First-principles data

Compound & System & Theory & Length of the breaking H-H bond at the TS [Å] & Modulus of the imaginary harmonic frequency of the transition structure on a rigid slab [1/cm] & Transition-state net Bader charge of the adsorbate [e] & Zero-point energy correction to the forward activation energy [eV] \\
\hline
reaction H2* → 2 H* on Si-terminated IrSi(011) (axes b < a < c) precovered with 8.9 Cl per nm² & A = 1.57 nm² & rev-vdW-DF2 & 1.09 & 583 & 0.04 & -0.07 \\